Relaxed structures from a DFT study of the step MoCl5 → MoCl4* + Cl* on bare α-Al2O3(0001)

They can include metastable forms, forms that only their symmetry keeps from distorting, and reference structures, such as a clean host or a free molecule. Many lattices were held, and may come from another functional. Learned potentials proposed many of the starting structures, and made any amorphous part.

A slab (56 Al, 5 Cl, 1 Mo and 84 O atoms, net moment 1 μB), relaxed in r2SCAN+rVV10 with the first 35 atoms held:
146
Lattice="12.5758 0 0 -6.2879 10.891 0 0 0 20" pbc="T T F"
Al 0.001 0 4.75
Al 8.085 1.556 4.75
Al 3.594 3.112 4.75
Al -0.897 4.668 4.75
Al 7.187 6.224 4.75
Al 2.696 7.78 4.75
Al -1.796 9.335 4.75
O 11.002 0.59 4.887
O 1.299 1.069 4.887
O 3.871 1.453 4.887
O 6.511 2.146 4.887
O 9.383 2.625 4.887
O -0.621 3.009 4.887
O 2.019 3.702 4.887
O 4.892 4.181 4.887
O 7.464 4.565 4.887
O -2.472 5.258 4.887
O 0.401 5.737 4.887
O 2.972 6.121 4.887
O 5.612 6.814 4.887
O -4.091 7.293 4.887
O -1.519 7.677 4.887
O 1.121 8.369 4.887
O 3.994 8.848 4.887
O 6.565 9.233 4.887
O -3.37 9.925 4.887
O -0.498 10.404 4.887
O 2.074 10.789 4.887
Al 5.391 1.038 5.752
Al 0.899 2.594 5.752
Al 8.984 4.149 5.752
Al 4.492 5.705 5.752
Al 0.001 7.261 5.752
Al -4.491 8.817 5.752
Al 3.594 10.373 5.752
Al 2.698 0.519 6.034
Al 10.779 2.074 6.03
Al 6.288 3.629 6.034
Al 1.799 5.183 6.027
Al -2.695 6.745 6.029
Al 5.392 8.3 6.027
Al 0.897 9.855 6.031
O 4.279 0.063 7.037
O 6.79 0.555 7.034
O 9.595 0.93 7.037
O -0.212 1.619 7.03
O 2.3 2.108 7.034
O 5.105 2.484 7.035
O 7.867 3.176 7.032
O 10.38 3.676 7.026
O 0.616 4.044 7.022
O 3.384 4.727 7.024
O 5.892 5.229 7.025
O 8.699 5.603 7.033
O -1.12 6.292 7.023
O 1.401 6.783 7.02
O 4.207 7.148 7.012
O 6.972 7.844 7.03
O -3.088 8.344 7.035
O -0.291 8.712 7.031
O 2.476 9.405 7.024
O 4.995 9.895 7.03
O -4.771 10.271 7.031
Al 0.01 0.002 7.916
Al 8.075 1.55 7.92
Al 3.599 3.106 7.93
Al -0.896 4.677 7.898
Al 7.185 6.225 7.918
Al 2.702 7.779 7.872
Al -1.792 9.342 7.94
Al 0.92 2.591 8.349
Al 8.966 4.166 8.346
Al 4.494 5.683 8.322
Al -0.01 7.27 8.33
Al -4.474 8.82 8.33
Al 5.388 1.031 8.351
Al 3.583 10.356 8.367
O 11.194 0.476 9.208
O 3.87 1.656 9.242
O 6.694 2.03 9.232
O 9.199 2.519 9.191
O -0.633 3.221 9.176
O 2.222 3.592 9.191
O 4.716 4.08 9.228
O 7.45 4.789 9.207
O -2.295 5.122 9.248
O 0.205 5.64 9.186
O 2.986 6.313 9.213
O 5.765 6.701 9.221
O 8.296 7.198 9.221
O -1.514 7.882 9.236
O 1.292 8.27 9.196
O 3.809 8.706 9.167
O 6.577 9.45 9.201
O -3.203 9.821 9.242
O 8.395 0.124 9.264
O 1.074 0.982 9.263
O -0.672 10.311 9.252
Al 10.781 2.081 9.973
Al 5.41 8.318 10.107
Al 6.303 3.631 10.228
Al 1.787 5.154 10.181
Al -2.7 6.735 10.238
Al 2.662 0.536 10.26
Al 0.966 9.859 10.302
Al 2.627 7.753 10.386
Al 8.101 1.554 10.514
Al 3.585 3.104 10.513
Al -0.892 4.665 10.474
Al 7.193 6.213 10.495
Al -1.788 9.345 10.517
Al 6.226 10.872 10.528
O 0.629 4.209 11.24
O 7.742 3.108 11.334
O 1.559 6.643 11.317
O 6.766 7.748 11.334
O 5.121 9.735 11.332
O 6.995 0.457 11.397
O 9.733 1.214 11.368
O -0.441 1.588 11.438
O 2.432 2.026 11.392
O 5.123 2.693 11.371
O 10.543 3.503 11.419
O 3.193 4.646 11.366
O 6.054 5.133 11.378
O 8.705 5.804 11.359
O -1.296 6.166 11.38
O 4.168 7.414 11.394
O -2.925 8.232 11.374
O -0.265 8.91 11.386
O 2.357 9.234 11.375
O -4.814 10.48 11.384
O -2.202 10.869 11.389
Al 5.405 1.032 11.533
Al 4.479 5.722 11.542
Al -4.508 8.818 11.521
Al -0.001 7.247 11.556
Al 0.937 2.671 11.911
Al 8.95 4.204 11.87
Al 3.832 9.066 12.278
Mo 10.644 1.867 12.869
Cl 0.101 3.173 13.912
Cl 11.819 0.249 14.025
Cl 8.887 0.852 14.009
Cl 9.502 3.845 14
Cl 3.743 8.373 14.277

A slab (56 Al, 5 Cl, 1 Mo and 84 O atoms, net moment 1 μB), relaxed in rev-vdW-DF2 with the first 35 atoms held:
146
Lattice="12.5758 0 0 -6.2879 10.891 0 0 0 20" pbc="T T F"
Al 0.001 0 4.75
Al 8.085 1.556 4.75
Al 3.594 3.112 4.75
Al -0.897 4.668 4.75
Al 7.187 6.224 4.75
Al 2.696 7.78 4.75
Al -1.796 9.335 4.75
O 11.002 0.59 4.887
O 1.299 1.069 4.887
O 3.871 1.453 4.887
O 6.511 2.146 4.887
O 9.383 2.625 4.887
O -0.621 3.009 4.887
O 2.019 3.702 4.887
O 4.892 4.181 4.887
O 7.464 4.565 4.887
O -2.472 5.258 4.887
O 0.401 5.737 4.887
O 2.972 6.121 4.887
O 5.612 6.814 4.887
O -4.091 7.293 4.887
O -1.519 7.677 4.887
O 1.121 8.369 4.887
O 3.994 8.848 4.887
O 6.565 9.233 4.887
O -3.37 9.925 4.887
O -0.498 10.404 4.887
O 2.074 10.789 4.887
Al 5.391 1.038 5.752
Al 0.899 2.594 5.752
Al 8.984 4.149 5.752
Al 4.492 5.705 5.752
Al 0.001 7.261 5.752
Al -4.491 8.817 5.752
Al 3.594 10.373 5.752
Al 1.799 5.183 6.049
Al 5.392 8.3 6.05
Al 2.698 0.519 6.056
Al 10.779 2.074 6.052
Al 6.288 3.629 6.056
Al -2.695 6.745 6.052
Al 0.896 9.855 6.053
O 10.38 3.674 7.048
O 0.617 4.045 7.044
O 3.382 4.727 7.045
O 5.893 5.227 7.047
O -1.122 6.293 7.046
O 1.401 6.78 7.041
O 4.209 7.149 7.034
O 2.474 9.406 7.045
O 4.277 0.064 7.059
O 6.79 0.552 7.056
O 9.596 0.932 7.058
O -0.214 1.621 7.052
O 2.3 2.106 7.056
O 5.107 2.486 7.057
O 7.865 3.177 7.053
O 8.701 5.605 7.055
O 6.97 7.845 7.052
O -3.087 8.342 7.056
O -0.289 8.714 7.052
O 4.996 9.893 7.051
O -4.77 10.273 7.053
Al 0.01 0.002 7.945
Al 8.075 1.55 7.949
Al -0.896 4.677 7.928
Al 7.185 6.225 7.947
Al 2.701 7.779 7.901
Al 3.599 3.106 7.958
Al -1.792 9.342 7.969
Al 5.389 1.031 8.388
Al 0.92 2.592 8.382
Al 8.966 4.166 8.38
Al 4.493 5.684 8.358
Al -0.01 7.27 8.366
Al -4.474 8.821 8.366
Al 3.583 10.357 8.397
O 11.192 0.478 9.249
O 9.2 2.519 9.236
O -0.633 3.221 9.221
O 2.221 3.595 9.234
O 7.448 4.786 9.249
O 0.207 5.64 9.23
O 1.291 8.275 9.237
O 3.811 8.707 9.208
O 6.576 9.45 9.245
O 8.393 0.122 9.305
O 1.076 0.982 9.308
O 3.868 1.654 9.285
O 6.693 2.032 9.275
O 4.718 4.079 9.272
O -2.297 5.125 9.292
O 2.982 6.312 9.256
O 5.766 6.703 9.265
O 8.299 7.197 9.263
O -1.517 7.88 9.279
O -3.203 9.826 9.284
O -0.667 10.308 9.295
Al 10.781 2.08 10.034
Al 1.786 5.155 10.232
Al 5.407 8.32 10.161
Al 2.663 0.536 10.308
Al 6.305 3.629 10.278
Al -2.701 6.736 10.288
Al 0.964 9.86 10.35
Al 2.629 7.758 10.44
Al -0.895 4.663 10.531
Al 7.191 6.215 10.547
Al 8.104 1.553 10.57
Al 3.586 3.104 10.566
Al -1.788 9.345 10.569
Al 6.225 10.875 10.584
O 0.628 4.213 11.312
O 9.734 1.2 11.44
O 5.123 2.699 11.443
O 7.737 3.104 11.403
O 3.186 4.642 11.438
O 8.704 5.811 11.428
O 1.566 6.643 11.389
O 6.758 7.747 11.407
O -2.921 8.23 11.445
O 2.355 9.242 11.44
O 5.119 9.74 11.398
O 7.002 0.454 11.471
O -0.442 1.589 11.509
O 2.439 2.022 11.461
O 10.54 3.5 11.493
O 6.06 5.128 11.45
O -1.302 6.162 11.453
O 4.169 7.416 11.465
O -0.265 8.916 11.458
O -4.814 10.489 11.457
O -2.207 10.866 11.46
Al 5.405 1.032 11.626
Al 4.48 5.719 11.636
Al -0.001 7.246 11.646
Al -4.509 8.819 11.61
Al 0.943 2.672 11.994
Al 8.944 4.207 11.956
Al 3.828 9.077 12.363
Mo 10.643 1.862 12.953
Cl 0.086 3.165 14.005
Cl 11.815 0.23 14.107
Cl 8.882 0.85 14.101
Cl 9.502 3.844 14.097
Cl 3.732 8.36 14.37

A slab (56 Al, 5 Cl, 1 Mo and 84 O atoms, net moment 1 μB), relaxed in PBEsol with the first 35 atoms held:
146
Lattice="12.5758 0 0 -6.2879 10.891 0 0 0 20" pbc="T T F"
Al 0.001 0 4.75
Al 8.085 1.556 4.75
Al 3.594 3.112 4.75
Al -0.897 4.668 4.75
Al 7.187 6.224 4.75
Al 2.696 7.78 4.75
Al -1.796 9.335 4.75
O 11.002 0.59 4.887
O 1.299 1.069 4.887
O 3.871 1.453 4.887
O 6.511 2.146 4.887
O 9.383 2.625 4.887
O -0.621 3.009 4.887
O 2.019 3.702 4.887
O 4.892 4.181 4.887
O 7.464 4.565 4.887
O -2.472 5.258 4.887
O 0.401 5.737 4.887
O 2.972 6.121 4.887
O 5.612 6.814 4.887
O -4.091 7.293 4.887
O -1.519 7.677 4.887
O 1.121 8.369 4.887
O 3.994 8.848 4.887
O 6.565 9.233 4.887
O -3.37 9.925 4.887
O -0.498 10.404 4.887
O 2.074 10.789 4.887
Al 5.391 1.038 5.752
Al 0.899 2.594 5.752
Al 8.984 4.149 5.752
Al 4.492 5.705 5.752
Al 0.001 7.261 5.752
Al -4.491 8.817 5.752
Al 3.594 10.373 5.752
Al 2.698 0.519 6.047
Al 10.779 2.074 6.044
Al 6.289 3.629 6.047
Al 1.798 5.183 6.04
Al -2.695 6.745 6.043
Al 5.392 8.3 6.041
Al 0.897 9.855 6.044
O 4.277 0.064 7.049
O 6.788 0.553 7.046
O 9.597 0.93 7.047
O -0.213 1.622 7.041
O 2.3 2.106 7.046
O 5.106 2.485 7.047
O 7.865 3.177 7.043
O 10.378 3.674 7.037
O 0.617 4.045 7.034
O 3.382 4.729 7.035
O 5.892 5.227 7.036
O 8.701 5.605 7.044
O -1.12 6.295 7.035
O 1.402 6.781 7.034
O 4.21 7.148 7.024
O 6.97 7.844 7.043
O -3.088 8.342 7.046
O -0.288 8.714 7.043
O 2.474 9.407 7.035
O 4.996 9.893 7.041
O -4.77 10.271 7.042
Al 0.01 0.003 7.931
Al 8.076 1.548 7.936
Al 3.597 3.108 7.946
Al -0.898 4.677 7.914
Al 7.186 6.222 7.934
Al 2.704 7.781 7.89
Al -1.792 9.342 7.956
Al 4.493 5.684 8.337
Al -0.007 7.27 8.347
Al -4.475 8.818 8.345
Al 5.388 1.033 8.366
Al 0.919 2.592 8.367
Al 8.966 4.164 8.366
Al 3.584 10.358 8.384
O 11.195 0.477 9.227
O 9.198 2.518 9.214
O -0.632 3.224 9.2
O 2.221 3.594 9.214
O 7.449 4.788 9.227
O 0.208 5.642 9.213
O 2.991 6.312 9.244
O 8.297 7.198 9.247
O 1.292 8.274 9.22
O 3.81 8.706 9.188
O 6.579 9.448 9.228
O 8.394 0.125 9.283
O 1.074 0.982 9.285
O 3.87 1.654 9.267
O 6.69 2.03 9.258
O 4.716 4.084 9.253
O -2.295 5.123 9.27
O 5.76 6.699 9.251
O -1.511 7.881 9.26
O -3.207 9.819 9.266
O -0.671 10.315 9.278
Al 10.782 2.081 10.013
Al 5.406 8.32 10.145
Al 1.788 5.154 10.215
Al 2.659 0.537 10.29
Al 6.305 3.63 10.259
Al -2.699 6.732 10.268
Al 0.967 9.863 10.331
Al 2.632 7.762 10.423
Al 8.109 1.553 10.548
Al 3.582 3.105 10.545
Al -0.893 4.662 10.506
Al 7.195 6.21 10.527
Al -1.789 9.344 10.548
Al 6.225 10.876 10.558
O 0.629 4.216 11.288
O 7.006 0.454 11.441
O 9.736 1.21 11.408
O 2.435 2.022 11.433
O 5.122 2.703 11.409
O 7.736 3.105 11.372
O 3.181 4.641 11.407
O 6.064 5.123 11.419
O 8.708 5.807 11.402
O -1.304 6.161 11.42
O 1.569 6.641 11.358
O 4.169 7.424 11.443
O 6.756 7.743 11.374
O -2.917 8.224 11.413
O -0.263 8.924 11.425
O 2.355 9.244 11.414
O 5.122 9.738 11.366
O -4.815 10.491 11.424
O -2.214 10.866 11.427
Al 5.405 1.031 11.515
O -0.448 1.588 11.472
O 10.547 3.497 11.459
Al 4.481 5.722 11.516
Al -4.508 8.818 11.507
Al -0.002 7.25 11.551
Al 0.933 2.667 11.95
Al 8.951 4.199 11.913
Al 3.829 9.09 12.335
Mo 10.648 1.867 12.915
Cl 0.052 3.155 13.95
Cl 11.81 0.241 14.044
Cl 9.513 3.822 14.043
Cl 8.911 0.861 14.058
Cl 3.732 8.429 14.347
